r2SCAN + T-matrix and Boltzmann transport predicts that Fe_Si in 3C-silicon carbide (1e20 neutral defects per cm³ at 300 K, in the relaxation time approximation) (remark: this method missed its lab check; may not be converged in the phonon mesh) has a phonon frequency (below which 50% of the heat is carried) of 3.1 THz and a phonon mean free path (below which 50% of the heat is carried) of 1100 nm.

PBEsol (partly with r2SCAN force constants) + T-matrix and Boltzmann transport predicts that S_O in zincite (zinc oxide) (1e20 neutral defects per cm³ at 300 K, in the relaxation time approximation) (remark: the same calculation in r2SCAN missed its lab check) has a phonon frequency (below which 50% of the heat is carried) of 1.9 THz and a phonon mean free path (below which 50% of the heat is carried) of 130 nm.

r2SCAN + T-matrix and Boltzmann transport predicts that Ge on Be's site in wurtzite BeO in P63mc (charge +2, no free-carrier scattering, 1e20 defects/cm³, 300 K, relaxation-time approximation) (remark: this method missed its lab check on dopants that give free carriers; the defect's scattering is probably a little low) has a phonon frequency (below which 50% of the heat is carried) of 10 THz and a phonon mean free path (below which 50% of the heat is carried) of 40 nm.

r2SCAN + T-matrix and Boltzmann transport predicts that C_i in silicon-I (1e20 neutral defects per cm³ at 300 K, in the relaxation time approximation) (remark: this method missed its lab check; rough, as its electronic state depends on the k-points; rough, as an atom is too loosely held to be harmonic) has a phonon frequency (below which 50% of the heat is carried) of 1.5 THz and a phonon mean free path (below which 50% of the heat is carried) of 960 nm.

PBEsol (partly with r2SCAN force constants) + T-matrix and Boltzmann transport predicts that the B vacancy in zinc blende boron nitride (defects of charge -3 at 1×10²⁰ cm⁻³, 300 K, single-mode relaxation time approximation, no scattering by free electrons or holes) (remark: the same calculation in r2SCAN missed its lab check on dopants that give free carriers; the defect's scattering is probably a little low; a lower structure may have been missed; this charge state may not be the stable one) has a phonon frequency (below which 50% of the heat is carried) of 7.2 THz and a phonon mean free path (below which 50% of the heat is carried) of 440 nm.

r2SCAN + T-matrix and Boltzmann transport predicts that Li_Sn in rutile tin dioxide (defects of charge -3 at 1×10²⁰ cm⁻³, 300 K, single-mode relaxation time approximation, no scattering by free electrons or holes) (remark: this method missed its lab check on dopants that give free carriers; the defect's scattering is probably a little low) has a phonon frequency (below which 50% of the heat is carried) of 2.3 THz and a phonon mean free path (below which 50% of the heat is carried) of 79 nm.

r2SCAN + T-matrix and Boltzmann transport gives Cl_N in wurtzite aluminum nitride (defects of charge +2 at 1×10²⁰ cm⁻³, 300 K, single-mode relaxation time approximation, no scattering by free electrons or holes) (remark: this method missed its lab check on dopants that give free carriers; the defect's scattering is probably a little low) a phonon frequency (below which 50% of the heat is carried) of 3.1 THz and a phonon mean free path (below which 50% of the heat is carried) of 800 nm.

r2SCAN + T-matrix and Boltzmann transport predicts that Ce_C in cubic diamond (carbon) (1e20 neutral defects per cm³ at 300 K, in the relaxation time approximation) (remark: this method missed its lab check) has a phonon frequency (below which 50% of the heat is carried) of 12 THz and a phonon mean free path (below which 50% of the heat is carried) of 130 nm.

HSE06 (partly with r2SCAN force constants) + T-matrix and Boltzmann transport predicts that Ag_In in bixbyite indium oxide in Ia-3, no. 206 (RTA solution at 300 K, 1×10²⁰ uncharged defects per cm³ on C2 indium positions) (remark: the same calculation in r2SCAN missed its lab check; the change in the bonds probably reaches beyond the atoms calculated) has a phonon frequency (below which 50% of the heat is carried) of 1.5 THz and a phonon mean free path (below which 50% of the heat is carried) of 120 nm.

r2SCAN + T-matrix and Boltzmann transport predicts that As on P's site in zinc-blende InP in F-43m (neutral, 1e20 defects/cm³, 300 K, relaxation-time approximation) (remark: this method missed its lab check) has a phonon frequency (below which 50% of the heat is carried) of 1.4 THz and a phonon mean free path (below which 50% of the heat is carried) of 410 nm.

r2SCAN + T-matrix and Boltzmann transport predicts that Fe_Mg in magnesium oxide in Fm-3m, no. 225 (defect density 1e20 cm-3, +1 charge state, 5 unpaired spins, 300 K, BTE-RTA, electron-phonon scattering not included) (remark: this method missed its lab check on dopants that give free carriers; the defect's scattering is probably a little low; leaves out scattering by the defect's spin or reorientation) has a phonon frequency (below which 50% of the heat is carried) of 6.2 THz and a phonon mean free path (below which 50% of the heat is carried) of 31 nm.

HSE06 (partly with r2SCAN force constants) + T-matrix and Boltzmann transport gives Si_In in indium gallium zinc oxide in R3m, no. 160 (single-mode RTA at T = 300 K, ordered approximant, net defect charge +1 e, 1×10²⁶ defects/m³, e-ph scattering omitted) (remark: the same calculation in r2SCAN missed its lab check on dopants that give free carriers; the defect's scattering is probably a little low; the real, disordered material conducts heat much less well) a phonon frequency (below which 50% of the heat is carried) of 1.7 THz and a phonon mean free path (below which 50% of the heat is carried) of 210 nm.

HSE06 (partly with r2SCAN force constants) + T-matrix and Boltzmann transport predicts that Y_Si in β-silicon nitride in P6_3/m, no. 176 (defects of charge -1 at 1×10²⁰ cm⁻³, 300 K, single-mode relaxation time approximation, no scattering by free electrons or holes) (remark: the same calculation in r2SCAN missed its lab check on dopants that give free carriers; the defect's scattering is probably a little low; this method makes the pure crystal's conductivity far too high) has a phonon frequency (below which 50% of the heat is carried) of 4.1 THz and a phonon mean free path (below which 50% of the heat is carried) of 55 nm.

r2SCAN + T-matrix and Boltzmann transport gives Sn_P in zinc blende gallium phosphide in F-43m, no. 216 (defects of charge -1 at 1×10²⁰ cm⁻³, 300 K, single-mode relaxation time approximation, no scattering by free electrons or holes) (remark: this method missed its lab check on dopants that give free carriers; the defect's scattering is probably a little low) a phonon frequency (below which 50% of the heat is carried) of 1.4 THz and a phonon mean free path (below which 50% of the heat is carried) of 470 nm.

HSE06 (partly with r2SCAN force constants) + T-matrix and Boltzmann transport predicts that Ru_B in zinc blende boron arsenide (defects of charge +1 at 1×10²⁰ cm⁻³, 300 K, single-mode relaxation time approximation, no scattering by free electrons or holes) (remark: the same calculation in r2SCAN missed its lab check on dopants that give free carriers; from a small supercell, whose images affect the defect strongly) has a phonon frequency (below which 50% of the heat is carried) of 4.4 THz and a phonon mean free path (below which 50% of the heat is carried) of 200 nm.

HSE06 (partly with r2SCAN force constants) + T-matrix and Boltzmann transport gives Bi_Ge in diamond-cubic germanium (defects of charge +1 at 1×10²⁰ cm⁻³, 300 K, single-mode relaxation time approximation, no scattering by free electrons or holes) (remark: the same calculation in r2SCAN missed its lab check on dopants that give free carriers) a phonon frequency (below which 50% of the heat is carried) of 0.99 THz and a phonon mean free path (below which 50% of the heat is carried) of 780 nm.

r2SCAN + T-matrix and Boltzmann transport predicts that Si_i in zinc blende boron phosphide in F-43m, no. 216 (1e20 neutral defects per cm³ at 300 K, in the relaxation time approximation) (remark: this method missed its lab check) has a phonon frequency (below which 50% of the heat is carried) of 2.9 THz and a phonon mean free path (below which 50% of the heat is carried) of 990 nm.

r2SCAN + T-matrix and Boltzmann transport gives Ir_Ga in wurtzite gallium nitride in P6_3mc, no. 186 (defects of charge +2 at 1×10²⁰ cm⁻³, 300 K, single-mode relaxation time approximation, no scattering by free electrons or holes) (remark: this method missed its lab check on dopants that give free carriers; the defect's scattering is probably a little low) a phonon frequency (below which 50% of the heat is carried) of 1.8 THz and a phonon mean free path (below which 50% of the heat is carried) of 590 nm.

PBEsol (partly with r2SCAN force constants) + T-matrix and Boltzmann transport gives La_Ge in zinc blende Ge0.5Si0.5 (ordered model, charge -1, La relaxed off the site, like an interstitial beside a vacancy, no free-carrier scattering, 1e20 defects/cm³, 300 K, relaxation-time approximation) (remark: the same calculation in r2SCAN missed its lab check on dopants that give free carriers; from a small supercell, whose images affect the defect strongly; the real, disordered material conducts heat much less well; rough, as an atom is too loosely held to be harmonic) a phonon frequency (below which 50% of the heat is carried) of 1.1 THz and a phonon mean free path (below which 50% of the heat is carried) of 280 nm.

PBEsol (partly with r2SCAN force constants) + T-matrix and Boltzmann transport gives Er_Ga in beta-gallium oxide (octahedral Ga site, neutral charge state, defect concentration 1 × 10²⁰ cm⁻³, T = 300 K, RTA) (remark: the same calculation in r2SCAN missed its lab check) a phonon frequency (below which 50% of the heat is carried) of 2.1 THz and a phonon mean free path (below which 50% of the heat is carried) of 41 nm.

PBEsol (partly with r2SCAN force constants) + T-matrix and Boltzmann transport predicts that As_Al in α-alumina (BTE-RTA, T = 300 K, off-centre As with q = -2, n_def = 1 × 10^20 cm^-3, phonon–electron scattering omitted) (remark: the same calculation in r2SCAN missed its lab check on dopants that give free carriers; the defect's scattering is probably a little low) has a phonon frequency (below which 50% of the heat is carried) of 3.8 THz and a phonon mean free path (below which 50% of the heat is carried) of 43 nm.

r2SCAN + T-matrix and Boltzmann transport gives C_Al in zinc blende aluminum antimonide (defects of charge +1 at 1×10²⁰ cm⁻³, 300 K, single-mode relaxation time approximation, no scattering by free electrons or holes) (remark: this method missed its lab check on dopants that give free carriers; the defect's scattering is probably a little low) a phonon frequency (below which 50% of the heat is carried) of 1.2 THz and a phonon mean free path (below which 50% of the heat is carried) of 620 nm.

r2SCAN + T-matrix and Boltzmann transport gives Sb on As's site in zinc-blende AlAs in F-43m (neutral, 1e20 defects/cm³, 300 K, relaxation-time approximation) (remark: this method missed its lab check) a phonon frequency (below which 50% of the heat is carried) of 1.9 THz and a phonon mean free path (below which 50% of the heat is carried) of 270 nm.

r2SCAN + T-matrix and Boltzmann transport gives Cl on O's site in rutile GeO2 in P42/mnm (charge +1, no free-carrier scattering, 1e20 defects/cm³, 300 K, relaxation-time approximation) (remark: this method missed its lab check on dopants that give free carriers; the defect's scattering is probably a little low; rough, as an atom is too loosely held to be harmonic) a phonon frequency (below which 50% of the heat is carried) of 4.1 THz and a phonon mean free path (below which 50% of the heat is carried) of 58 nm.

HSE06 (partly with r2SCAN force constants) + T-matrix and Boltzmann transport predicts that Mn_Ga in zinc blende gallium arsenide (defect density 1e20 cm-3, -1 charge state, 5 unpaired spins, 300 K, BTE-RTA, electron-phonon scattering not included) (remark: the same calculation in r2SCAN missed its lab check on dopants that give free carriers; the defect's scattering is probably a little low; leaves out scattering by the defect's spin or reorientation) has a phonon frequency (below which 50% of the heat is carried) of 1.6 THz and a phonon mean free path (below which 50% of the heat is carried) of 170 nm.

PBEsol (partly with r2SCAN force constants) + T-matrix and Boltzmann transport predicts that B_Sb in cubic gallium antimonide (defects of charge -2 at 1×10²⁰ cm⁻³, 300 K, single-mode relaxation time approximation, no scattering by free electrons or holes) (remark: the same calculation in r2SCAN missed its lab check on dopants that give free carriers; the defect's scattering is probably a little low; the host's gap nearly or wholly closes in this functional) has a phonon frequency (below which 50% of the heat is carried) of 0.97 THz and a phonon mean free path (below which 50% of the heat is carried) of 430 nm.